Simulation summary

* Cu$_{2}$ScGaO$_{4}$ in P$\bar{3}$m1, neutral Ga self-interstitial, supercell size: 32 atoms: r2SCAN0 (remark: doubtful: the step to a band edge, which was taken from another method's bands, may not hold here) theoretical HOMO-LUMO energy gap ΔE$_{HL}$ 0.000 eV
* Ge$_{2}$STe in Pm: DFT (PBEsol) theoretical HOMO-LUMO energy gap ΔE$_{HL}$ 0.000 eV
* InGa$_{2}$Al$_{2}$Sb$_{5}$ in Cm, neutral Ga-on-Al antisite defect (site 2 of 2), supercell size: 30 atoms: r2SCAN+rVV10 theoretical HOMO-LUMO energy gap ΔE$_{HL}$ 0.126 eV
* SrTiO$_{3}$ in P4/mmm, vanadium incorporated on the Ti sublattice, doped with 16.7% vanadium and biaxially strained by +1.5% in the (001) plane: HSEsol theoretical HOMO-LUMO energy gap ΔE$_{HL}$ 2.085 eV, net magnetic moment of the simulation cell (spin only) 1 μ_B, maximum atom-resolved spin moment 0.752 μ_B
* Ga4AsPSb2 in Pm, Si substituting for P, 1 in 4: DFT (PBE) theoretical HOMO-LUMO energy gap ΔE$_{HL}$ 0.000 eV
* AlTaN2O in Cc, W substituting for Ta, 1 in 6: PBE0 theoretical HOMO-LUMO energy gap ΔE$_{HL}$ 2.396 eV, net magnetic moment of the simulation cell (spin only) 1 μ_B, maximum atom-resolved spin moment 0.272 μ_B
* Ga$_{5}$As$_{4}$Bi in Cm, Se incorporated on the As sublattice (site 2 of 2), 1 out of 12: DFT-LDA theoretical HOMO-LUMO energy gap ΔE$_{HL}$ 0.000 eV
* TiSn$_{3}$O$_{8}$ in C222, neutral interstitial F, supercell size: 36 atoms: r2SCANh theoretical HOMO-LUMO energy gap ΔE$_{HL}$ 2.509 eV, net magnetic moment of the simulation cell (spin only) 1 μ_B, maximum atom-resolved spin moment 0.700 μ_B
* TlIn$_{3}$N$_{4}$ in P3m1: DFT (PBEsol) theoretical HOMO-LUMO energy gap ΔE$_{HL}$ 0.000 eV
* HfZrNi2Sn2 in R3m, neutral Zr-on-Ni antisite (next to 1 Hf, 4 Sn and 3 Zr), 24-atom cell: PBE0 (remark: doubtful: the moment doesn't fit the electron count, so bands are partly filled on this k-mesh) theoretical HOMO-LUMO energy gap ΔE$_{HL}$ 0.000 eV, net magnetic moment of the simulation cell (spin only) 0.750 μ_B, maximum atom-resolved spin moment 0.271 μ_B
* GaAlN2 in Cm, neutral Ga-on-Al antisite (site 1 of 3), 24-atom cell: DFT (PBEsol) theoretical HOMO-LUMO energy gap ΔE$_{HL}$ 2.776 eV
* Mo$_{2}$Te$_{3}$S in Cm, P incorporated on the Te sublattice (site 3 of 6), x_P = 8.33%: r2SCAN+rVV10 theoretical HOMO-LUMO energy gap ΔE$_{HL}$ 0.000 eV
* Hf$_{2}$ZrMoO$_{8}$ in Amm2: PBE0@PBE theoretical HOMO-LUMO energy gap ΔE$_{HL}$ 3.616 eV, maximum atom-resolved spin moment 1.659 μ_B
* InN in F-43m, neutral Cu interstitial, 32-atom cell: r2SCAN meta-GGA theoretical HOMO-LUMO energy gap ΔE$_{HL}$ 0.000 eV
* KMo$_{3}$S$_{3}$ in P6$_{3}$/m, W incorporated on the Mo sublattice, x_W = 16.7%: DFT (PBEsol) theoretical HOMO-LUMO energy gap ΔE$_{HL}$ 0.058 eV
* GaFeO$_{3}$ in R32, Si incorporated on the Ga sublattice, 1 out of 8: DFT (PBE) (remark: not the ground state; doubtful) theoretical HOMO-LUMO energy gap ΔE$_{HL}$ 0.000 eV
* B$_{2}$NP in P3m1, neutral P-on-N antisite defect, supercell size: 36 atoms: DFT-LDA theoretical HOMO-LUMO energy gap ΔE$_{HL}$ 0.162 eV, theoretical largest spacing between adjacent energy levels near the Fermi level 0.227 eV
* NiO in R-3m, P substituting for O, 1 in 14: HSE03 theoretical HOMO-LUMO energy gap ΔE$_{HL}$ 0.000 eV
* Al2NP in P3m1, under +1% of biaxial strain in the (0001) plane (on the ordered crystal's own axes): DFT-LDA theoretical HOMO-LUMO energy gap ΔE$_{HL}$ 0.000 eV
* chalcopyrite CuGaTe2 in I-42d, neutral Te-on-Cu antisite, 32-atom cell: r2SCAN meta-GGA theoretical HOMO-LUMO energy gap ΔE$_{HL}$ 0.000 eV
* In$_{2}$PAs in P$\bar{4}$m2: PW91 theoretical HOMO-LUMO energy gap ΔE$_{HL}$ 0.000 eV
* Bi$_{4}$Se$_{3}$Te$_{3}$ in Cm, Sb incorporated on the Bi sublattice (site 3 of 4), 1 out of 12: PBEsol+D3(BJ) theoretical HOMO-LUMO energy gap ΔE$_{HL}$ 0.117 eV
* PbSnSSe in R3m, N incorporated on the S sublattice, x_N = 25%: DFT (PBE) theoretical HOMO-LUMO energy gap ΔE$_{HL}$ 0.000 eV
* BiSb3Se2Te4 in P1: PBE+D3(BJ) (remark: doubtful: the k-points may have missed a band edge, or a crossing of bands) theoretical HOMO-LUMO energy gap ΔE$_{HL}$ 0.178 eV